DFT results

Compound  Symmetry  Case  Theory  Ionisation energy [eV]  expt.
Ga2AlBAs4  No. 160  (11-20) facet, 9.6 Å thick film  LDA  5.08  -
SnSe3  No. 11  (100) facet, 11.2 Å thick film  LDA  4.97  -
Ga2GeSe  I-42d  (110) surface, 10.1 Å film  r2SCAN  5.04  -
Sr4O3F2  No. 12  (010) facet, 5.4 Å thick film  PBEsol  3.30  -
VNICl3  -  sheet  LAK  6.91  -
MgAgP  No. 216  (110) facet, 6.4 Å thick film  HSE12s  4.58  -
cadmium(II) telluride (CdTe)  No. 61  (010) facet, 9.2 Å thick film  HSE06  5.94  CdTe (F-43m): ionisation energy = 5.7 eV
CdZrF6  Fm-3m  (001) surface, 4.2 Å film  HSEsol  10.69  -